Compound & Case & Method & Remark & Voronoi atomic spin population ρ [electrons] & net s-electron spin within the atom's projector augmented-wave sphere [electrons] & l = 1 component of the spin population in the atom's PAW sphere [electrons] \\
\hline
silicon & Si-Ge pair ($\mathrm{Si_{i}}$–$\mathrm{Ge_{Si}}$), charge +1, spin 1/2, about Cs symmetry, nucleus: Si with 4 Si at 2.35 to 2.37 Å, 4.48 Å from the atom with the most spin, mean of 2 alike & HSE06 & this charge is never the stable one & 0.026 & 0.007 & 0.008 \\